formula, symmetry, theory, result, measured
rhombohedral Sb2TeSe2, R3m, r²SCAN+rVV10, mass density 6.05 g/cm³; energy relative to competing phases 9 meV per atom; E_coh 2.93 eV per atom, -
LiVMoN3, P63mc, r2SCAN, mass density 5.92 g/cm³; energy relative to competing phases 58 meV per atom; E_coh 5.27 eV per atom; DOS at E_F 0.30 per eV per atom, -
orthorhombic Na2NiF4, Pbam, r2SCAN, mass density 3.66 g/cm³; energy relative to competing phases 2 meV per atom; E_coh 4.16 eV per atom, -
monoclinic Cu2Ta4O11, C2/c, r²SCAN+U, mass density 8.16 g/cm³; energy relative to competing phases 24 meV per atom, -
HoTaC2, R-3m, r2SCAN, mass density 11.84 g/cm³; energy relative to competing phases -60 meV per atom; DOS at E_F 0.14 per eV per atom, -
HgTe2, Pa-3, r²SCAN+rVV10, mass density 7.98 g/cm³; energy relative to competing phases 102 meV per atom; E_coh 1.92 eV per atom; DOS at E_F 0.16 per eV per atom, -
cubic Ni7Zn, Fm-3m, r2SCAN, mass density 9.22 g/cm³; energy relative to competing phases 13 meV per atom; E_coh 4.28 eV per atom; DOS at E_F 0.96 per eV per atom, -
orthorhombic KSrNbWO6, Pmmm, optB86b-vdW, mass density 6.53 g/cm³; energy relative to competing phases 14 meV per atom; DOS at E_F 0.25 per eV per atom, -
rhombohedral La2IrTe, R-3m, r2SCAN, mass density 8.17 g/cm³; energy relative to competing phases 19 meV per atom; E_coh 5.64 eV per atom; DOS at E_F 0.65 per eV per atom, -
Nb6SiSb, F4132, r2SCAN, mass density 8.37 g/cm³; energy relative to competing phases 37 meV per atom; E_coh 6.12 eV per atom; DOS at E_F 0.81 per eV per atom, -
tetragonal Sc2HfTaRu4, P4/mmm, PBEsol, mass density 11.17 g/cm³; energy relative to competing phases -4 meV per atom; DOS at E_F 0.27 per eV per atom, -
KSr3Ti2Ta2O12, P4/mmm, r2SCAN, mass density 6.34 g/cm³; energy relative to competing phases -1 meV per atom; E_coh 6.56 eV per atom; DOS at E_F 0.19 per eV per atom, -
rhombohedral molybdenum trioxide (MoO3), R3c, r²SCAN+rVV10, mass density 4.66 g/cm³; energy relative to competing phases 16 meV per atom; E_coh 5.72 eV per atom, "MoO3 (molybdite, orthorhombic, Pnma): density 4.692 g/cm³ (294 K); MoO3 (rhombic, Pnma): cohesive energy 5.5367 eV per atom (0 K)"
monoclinic BaCaMgWN4, P21/c, r2SCAN, mass density 5.75 g/cm³; energy relative to competing phases 65 meV per atom; E_coh 5.23 eV per atom, -
rhombohedral Mg3Al4C4S, R-3m, r2SCAN, mass density 2.94 g/cm³; energy relative to competing phases 26 meV per atom; E_coh 4.82 eV per atom, -
cubic Cu3MoO6, Pa-3, r2SCAN, mass density 5.47 g/cm³; energy relative to competing phases 23 meV per atom; E_coh 4.71 eV per atom, -
orthorhombic PaTe, Cmcm, vdW-DF-cx, mass density 11.38 g/cm³; DOS at E_F 2.20 per eV per atom, -
trigonal W2Tc5Ge2, P3m1, PBEsol, mass density 12.95 g/cm³; energy relative to competing phases 61 meV per atom; DOS at E_F 0.84 per eV per atom, -
tetragonal ScTiH3, P4/nmm, r2SCAN, mass density 3.40 g/cm³; energy relative to competing phases 53 meV per atom; E_coh 3.71 eV per atom; DOS at E_F 0.34 per eV per atom, -
orthorhombic Y2PaRu2, Fdd2, r2SCAN, mass density 8.85 g/cm³; energy relative to competing phases 42 meV per atom; E_coh 5.94 eV per atom; DOS at E_F 1.08 per eV per atom, -
Ba3PbSe4, Pm-3m, r²SCAN+rVV10, mass density 5.65 g/cm³; energy relative to competing phases 22 meV per atom; E_coh 4.51 eV per atom, -
tetragonal MgInAlS4, I-4, r2SCAN, mass density 2.96 g/cm³; energy relative to competing phases 27 meV per atom; E_coh 3.98 eV per atom, -
orthorhombic Sr2AgO3, Cmcm, r²SCAN+rVV10, mass density 5.95 g/cm³; energy relative to competing phases 11 meV per atom; E_coh 4.74 eV per atom, -
monoclinic mercury(II) metavanadate (HgV2O6), C2/m, r²SCAN+U, mass density 5.84 g/cm³; energy relative to competing phases -13 meV per atom, -
K5MnZrTaO5F6, P4/nmm, r²SCAN+U+rVV10, mass density 4.14 g/cm³; energy relative to competing phases 12 meV per atom, -
RbCuTeS3, P21/c, r²SCAN+rVV10, mass density 4.13 g/cm³; energy relative to competing phases 7 meV per atom; E_coh 3.32 eV per atom, -
cubic lithium nitride (Li3N), Pm-3m, r2SCAN, mass density 0.98 g/cm³; energy relative to competing phases 6 meV per atom, Li3N (P6/mmm): density 1.28 g/cm³
PbAs2Po4, C2/m, r²SCAN+rVV10, mass density 8.54 g/cm³; energy relative to competing phases 108 meV per atom; E_coh 2.71 eV per atom, -
monoclinic Ca3Ag4I10, C2/m, r2SCAN, mass density 4.59 g/cm³; energy relative to competing phases 24 meV per atom; E_coh 2.89 eV per atom, -
rhombohedral BeAl10O16, R3m, r2SCAN, mass density 3.72 g/cm³; E_coh 6.41 eV per atom, -
hexagonal lead telluride (PbTe), P63/mmc, r²SCAN+rVV10, mass density 8.07 g/cm³; E_coh 3.27 eV per atom, "PbTe (Fm-3m): cohesive energy 465 kJ/mol (heats of formation); PbTe (rock salt, Fm-3m): density 8.2 g/cm³ (300 K)"
NdCrTeO6, P-31c, r²SCAN+U, mass density 5.94 g/cm³; energy relative to competing phases -20 meV per atom, -